Crystal	Symmetry	System	Method	Result
GaFe<sub>4</sub>Ge<sub>3</sub>	No. 146	-	DFT-PBEsol	density of states within about 0.4 eV of the Fermi level 0.853 states/eV per atom; spin polarisation near the Fermi level -53.35 %; largest spin moment on one atom 1.408 μB
BiSn<sub>2</sub>Ba<sub>5</sub>	No. 140	neutral Bi vacancy, 32-atom cell	DFT-HSE06	density of states within about 0.4 eV of the Fermi level 0.455 states/eV per atom
IrRh6Zn	P4/mmm	Ru substituting for Rh (next to 4 Ir and 8 Rh), 1 in 24	DFT (LDA)	density of states within about 0.4 eV of the Fermi level 1.086 states/eV per atom
La2Pt3NiGa4	P-4m2	neutral Ga interstitial, 30-atom cell	DFT-HSE06	density of states within about 0.4 eV of the Fermi level 0.467 states/eV per atom
Ga<sub>3</sub>Ni<sub>2</sub>Co<sub>2</sub>Hf	No. 115	-	DFT (LDA)	density of states within about 0.4 eV of the Fermi level 0.686 states/eV per atom
Cu<sub>3</sub>SbTe<sub>2</sub>S<sub>2</sub>	No. 1	-	DFT-r2SCAN	density of states within about 0.4 eV of the Fermi level 0.354 states/eV per atom; energy of mixing from Cu3SbS4 and Cu3SbTe4 in the I-42m structure 23.68 meV/atom
Mo<sub>3</sub>TaSe<sub>7</sub>Te	No. 156	neutral Mo vacancy (site 3 of 3), 36-atom cell	r2SCAN+rVV10	density of states within about 0.4 eV of the Fermi level 0.445 states/eV per atom
Al<sub>12</sub>NiCu<sub>3</sub>Nb<sub>8</sub>	No. 166	-	SOGGA	density of states within about 0.4 eV of the Fermi level 0.454 states/eV per atom